Ta2W3Ge2Si8(20-3) in C2 / r2SCAN+rVV10 / surface energy 2.0 J m⁻²
Hf5Ge3B(10-10) in P63/mcm / r2SCAN / surface energy 1.7 J m⁻²
Ga4Al2P4S3(172) in Pmn21 / r2SCAN (remark: may be polar) / surface energy 0.8 J m⁻²
Ba2FeSbO6 in Fm-3m, (100) surface / r2SCAN+U / surface energy 1.2 J m⁻²
ordered PtSe0.25S0.75(10-1) in P2 / r2SCAN (remark: may be polar) / surface energy 1.2 J m⁻²
Ba3Ge(021) in Cmcm / r2SCAN+rVV10 / surface energy 0.4 J m⁻²
LiSc2O3(150) in Immm / r2SCAN / surface energy 1.2 J m⁻²
ThSb2O7(100) in Imma / r2SCAN / surface energy 1.5 J m⁻²
Cs2TiSnW2O8(AsO4)2(10-1) in P1 / r2SCAN / surface energy 0.4 J m⁻²
orthorhombic MgGeN2 in Pna21, (110) surface / r2SCAN / surface energy 1.9 J m⁻²
HfI2(0001) in P63/mmc / r2SCAN+rVV10 / surface energy 0.2 J m⁻²
LiMoOBrF4(-112) in P1 / r2SCAN+rVV10 / surface energy 0.2 J m⁻²
LiNbO3-type lithium metatantalate(01-12) / r2SCAN / surface energy 1.1 J m⁻²
BiMg2GaO6(0001) in R3 / r2SCAN / surface energy 1.3 J m⁻²
LuTaP2 in P63/mmc, (20-23) surface / r2SCAN / surface energy 1.8 J m⁻²
Zn2Ga2Te3(103) in I41/amd / r2SCAN+rVV10 / surface energy 0.6 J m⁻²